DFT results

r2SCAN predicts that Ni3Cu2 (C2/m) has a density of 9.28 g cm⁻³, an energy relative to competing phases of 26 meV per atom, an E_coh of 4.32 eV/atom and a DOS at the Fermi level of 0.76 per eV per atom.
r2SCAN gives the triclinic Cs16Rb8La8H4OF42(1-11) surface (P1, #1) (remark: perhaps lowered by a distortion) an E_surf of 0.24 J/m^2.
HSE06 predicts that tetragonal Lu2UHfO8 (I-4m2, #119) has a magnetization M of 0.00 μB/atom.
r²SCAN+rVV10 gives cubic MgNiSc2Te4 (Fd-3m, #227) a density of 4.95 g cm⁻³, an energy relative to competing phases of 140 meV per atom, an E_coh of 4.16 eV/atom and a DOS at the Fermi level of 0.14 per eV per atom.
a learned potential, on slabs that it relaxed and DFT didn't predicts that triclinic SnV16S24 (P-1, #2) has a ⟨γ⟩_Wulff (MLIP-relaxed slabs, not DFT-relaxed) of 0.56 J/m^2, a Wulff area fraction of the main facet family from slabs relaxed with a machine-learning potential but not with DFT of 51 %, a flatness of the Wulff polyhedron based on surface slabs relaxed only with a machine-learned force field of 2.08, an equilibrium crystal shape (ECS) elongation from MLFF-relaxed slabs without DFT relaxation of 1.52 and an equilibrium morphology sphericity (slabs optimised by ML potential, not by DFT) of 0.75.
r2SCAN gives the orthorhombic Pt2Zn(013) surface (Pnma, #62) a work function φ of 5.20 eV.
r²SCAN+rVV10 predicts that the trigonal Cs2PrTe2Br(01-12) surface (P-3m1, #164) (against: GaAs) (remark: 4f levels left out) has an E_vac − E_VBM (semilocal DFT) of 4.40 eV and an electron affinity (semilocal DFT) of 2.60 eV.
r²SCAN+rVV10 gives CaCdSe2 (R-3m) a density of 5.32 g cm⁻³, an energy relative to competing phases of 56 meV per atom and an E_coh of 3.71 eV/atom.
RPBE predicts that the monoclinic BaRh2Bi2(100) surface (P21/m, #11) (slab: large) has a hydrogen adsorption energy calculated with the RPBE functional of -0.21 eV, a sulfur adsorption energy calculated with the RPBE functional of -0.97 eV and a RPBE adsorption energy difference E_ads(H) − E_ads(S) of 0.76 eV.
r2SCAN gives the rhombohedral V5Mn4Fe(11-23) surface (R-3m, #166) an E_surf of 2.48 J/m^2.
HSE06 predicts that rhombohedral Al2O3 (R-3, #148) has a calculated electronic band gap of 7.32 eV. Experiment gives Al2O3 (α, R-3c) a band gap of 8.8 eV (direct).
r²SCAN, Reuss's bound at 300 K gives monoclinic Ca2YTh3Sb6 (C2/m, #12) a bulk modulus in the Reuss approximation at T = 300 K from the r2SCAN meta-GGA of 57.4 GPa.
r2SCAN predicts that the trigonal Sc2V4O9(01-12) surface (P-3c1, #165) (remark: on (01−12), next to O and V) has a dissociative adsorption barrier of gas-phase H2 (r2SCAN) of 0.44 eV, a r²SCAN barrier height ΔE‡ for dissociating adsorbed H2 of 0.70 eV, an ETS for H2 dissociation in r2SCAN of 0.44 eV and a H2 dissociated-state energy with the fragments next to each other (r2SCAN meta-GGA) of 0.18 eV.
r2SCAN predicts that a neutral N vacancy in Si9O4N6 (P21) has a change in net spin moment caused by a single vacancy of 1 Bohr magnetons.
r2SCAN predicts that monoclinic Y3NiPd (P2/m, #10) has a calculated electronic band gap of 0.00 eV.
r²SCAN+rVV10 predicts that orthorhombic Te2SO7 (Pmn21, #31) has an E_f of -1.27 eV/atom.
r2SCAN gives tetragonal K4Nb6O13 (I4/mmm, #139) an E_f of -2.58 eV/atom.
r2SCAN predicts that rhombohedral CrTiN2 (R-3m, #166) has an E_f of -1.37 eV/atom.
a search for surface states (r²SCAN) predicts that B1 BaO has a calculated band gap narrowing due to unoccupied surface states of 0.00 eV, a calculated extent of occupied surface states into the band gap of 0.00 eV and a calculated total in-gap energy width of surface states of 0.00 eV.
r2SCAN predicts that cubic La4NiCd (F-43m, #216) has an E_f of -0.26 eV/atom.
r2SCAN gives rhombohedral Ru(CO)2(CN)2 (R-3m, #166) a density of 1.89 g cm⁻³ and an E_coh of 6.04 eV/atom.
a fit to the RPA's screening (on r²SCAN's bands) gives RbBa2Sr2Ca2H5S4 (Ccce) a range-separation parameter μ of 1.21 Å⁻¹.
the study of adsorption in HSE06+D4 (starting from r²SCAN+rVV10's structures) predicts that the trigonal Li2ThI6(11-20) surface (P-31c, #163) (slab: large) has an energy of adsorption of CO from the D4-corrected HSE06 hybrid functional of -0.47 eV.
r²SCAN+U+rVV10 predicts that orthorhombic CuZrTiO5 (P212121, #19) has a compression modulus of 170 GPa.
r2SCAN predicts that the rhombohedral ordered In0.5Al1.5O3(01-15) surface (R3, #146) has an E_surf of 1.83 J/m^2.
r2SCAN gives tetragonal CrNbO (P4/nmm, #129) an E_f of -1.13 eV/atom.
r2SCAN gives hexagonal Zr4GaSb (P-6m2, #187) a density of 7.36 g cm⁻³, an energy relative to competing phases of 112 meV per atom, an E_coh of 5.26 eV/atom and a DOS at the Fermi level of 0.27 per eV per atom.
r2SCAN predicts that the rhombohedral PbMg2ZrO6(10-14) surface (R3, #146) has an E_surf of 1.13 J/m^2.
r2SCAN predicts that the cubic Ni7Al(110) surface (Fm-3m, #225) has a work function φ of 4.46 eV.
HSE06 gives triclinic Li11Sr4Ca4CuP4N16 (P1, #1) a calculated band gap with SOC of 3.03 eV, a density of 3.41 g cm⁻³ and an energy relative to competing phases of 22 meV per atom.
r²SCAN+D4 predicts that the triclinic LiC32O4N2H33(10-1) surface (P1, #1) has an E_surf of 0.13 J/m^2.
r2SCAN predicts that the monoclinic Ti3TaOs5Ge(10-2) surface (P21/m, #11) has an E_surf of 2.85 J/m^2.